bare Si(100), with buckled dimers (p(2×2)), surface Si atom (bonded to 3 Si, and to O of the adsorbate; 0.4 Å below the adsorbate-free surface's top heavy atom) beside intact adsorbed Cr(CO)6, coverage 0.85 per nm²
functional: r2SCAN+rVV10
lower end of the Si–Si bond-length range: 2.35 angstrom
max. Si-Si bond distance: 2.40 angstrom
Si–O bond length to the adsorbate: 1.95 angstrom